Calculated properties

- (111) facet of MgO, hydroxylated to 13.1 bridging OH per nm², surface Mg atom (bonded to 5 O, and to N of the adsorbate; 1.1 Å below the adsorbate-free surface's top heavy atom; one of 3 alike) beside the adsorbed product of the step OH* + aniline → NHPh* + H2O, adsorbed at an areal density of 1.09/nm²: HSE06 ΔSCF on r²SCAN+rVV10 geometries (remark: its calibration, in a metal, may not carry over; the product may have lower forms) binding energy E_b of the magnesium 2p3/2 level with respect to the vacuum level of the surface without adsorbates (calibrated to one measured line) 51.68 eV